[DD-RSH-CAM] ordered Ge0.25Si0.75 (P-4m2), Co dopant on a Ge site, ordered alloy: r_min(Co–Si), charge state q = 0 = 2.44 Å, cobalt displacement from the lattice site in the 0 charge state = 0.02 Å, r_min(Co–Si), charge state q = -1 = 2.40 Å, cobalt displacement from the lattice site in the -1 charge state = 0.01 Å
[HSE06] zinc-blende Ge0.5Si0.5 (F-43m), Co dopant on a Ge site: r_min(Co–Si), charge state q = 0 = 2.33 Å, cobalt displacement from the lattice site in the 0 charge state = 0.01 Å, r_min(Co–Si), charge state q = -1 = 2.30 Å, cobalt displacement from the lattice site in the -1 charge state = 0.02 Å, r_min(Co–Si), charge state q = -2 = 2.29 Å, cobalt displacement from the lattice site in the -2 charge state = 0.05 Å